Task: estimate the PBEsol on r2SCAN geometries result for hafnium on a nickel site at an antiphase domain boundary lying on (112) in AlNi in No. 221 (1/2[11-1] translation across the fault plane) (remark: not checked against measurements; the reference site may not be converged; may be too low, as whole planes slid).
Answer: segregation energy at the site closest to the fault plane (negative = bound) -1.527 eV

Q: What does r2SCAN meta-GGA give for Nb replacing Mo at a stacking fault with (110) fault plane in MoSi2 in No. 139 (1/4[1-11] translation across the fault plane) (remark: not checked against measurements)?
A: The segregation energy at the site closest to the fault plane (negative = bound) is -0.005 eV and the segregation energy at the lowest-energy site near the fault (negative = bound) is -0.089 eV.

Task: estimate the r2SCAN meta-GGA result for Al substituting for Ga at the I1 intrinsic stacking fault on (0001) in GaN in No. 186 (charge state 0) (remark: not checked against measurements).
Answer: segregation energy at the site closest to the fault plane (negative = bound) 0.001 eV, segregation energy at the lowest-energy site near the fault (negative = bound) 0.000 eV and change in fault energy per 1% of sites, estimated for a dilute random solid solution 0.3 mJ/m²

Q: What does BEEF-vdW on rescaled rev-vdW-DF2 geometries give for Ni-terminated δ-Ni2Si(100) with Ta substituted for one Si atom 0.6 Å below the surface (b < a < c setting) (remark: the same calculation in rev-vdW-DF2 missed its lab check on pure metals; reference state: metastable, as a structure with a displaced host atom lies lower)?
A: The solute segregation energy (zero at the corresponding site 3.5 Å deep, negative where this site is more stable) is 0.02 eV.

Q: What does r2SCAN meta-GGA give for Ta_Cu at the (111) extrinsic stacking fault in Cu in No. 225 (remark: not checked against measurements)?
A: The segregation energy at the site closest to the fault plane (negative = bound) is -0.040 eV.

Q: What does PBEsol on rescaled r2SCAN geometries (VASP) give for nitrogen on a phosphorus site at an antiphase domain boundary lying on (110) in GaP in No. 216 (laterally displaced from the ideal structure, net charge 0 e (e > 0)) (remark: not checked against measurements; the reference site may not be converged)?
A: The segregation energy at the site closest to the fault plane (negative = bound) is 0.225 eV and the segregation energy at the lowest-energy site near the fault (negative = bound) is -0.206 eV.

Q: What does HSE06 on r2SCAN geometries give for substitutional Be on the Zn site at the (111) intrinsic stacking fault in TeZn in No. 216 (charge state 0) (remark: not checked against measurements)?
A: The segregation energy at the site closest to the fault plane (negative = bound) is 0.016 eV and the segregation energy at the lowest-energy site near the fault (negative = bound) is 0.000 eV.

Q: What does RPBE on r2SCAN geometries give for S substituting for Ru at the (10-11) coherent twin boundary in Ru in No. 194 (remark: not checked against measurements; a lower structure may be missing)?
A: The ΔE_seg (smaller-volume site in the fault plane, negative = segregation favored) is -0.949 eV.